First-principles data

crystal; symmetry; case; method; formation energy per atom [eV atom⁻¹]
HfCuGeO; P4/nmm, tetragonal; no spin; HSE06; -1.3